Computed values

rev-vdW-DF2 run on O adatom on Mo(321) precovered with 10.8 O atoms per nm², 1.67 nm² cell (remark: this method missed its lab check on clean surfaces; the clean surface's cell may differ in width) finished: change in adsorption energy from the clean surface (positive if weaker) = 0.63 eV
rev-vdW-DF2 run on adsorbed CH3OH on Ru(0001) with preadsorbed C2H5 at 5.9 per nm², 1.02 nm² cell (remark: this method missed its lab check on clean surfaces; it binds differently on the clean surface) finished: change in adsorption energy from the clean surface (positive if weaker) = 0.44 eV
RPBE//rev-vdW-DF2 run on SiH4 adsorbed on Si-terminated CoSi2(111) precovered with 2.7 (Cp) per nm², 1.49 nm² cell (remark: the same calculation in rev-vdW-DF2 missed its lab check on clean surfaces; the search may have missed a lower arrangement of the layer; the clean surface's cell may differ in width) finished: change in adsorption energy from the clean surface (positive if weaker) = 0.03 eV
r2SCAN+rVV10//rev-vdW-DF2 run on SiHCl3 adsorbed on Ni/Si-terminated NiSi(111) precovered with 0.6 iPr-dad per nm², 1.54 nm² cell, iPr-dad: 1,4-diisopropyl-1,4-diazabutadiene (remark: the same calculation in rev-vdW-DF2 missed its lab check on clean surfaces; the clean surface's cell may differ in width) finished: change in adsorption energy from the clean surface (positive if weaker) = -0.09 eV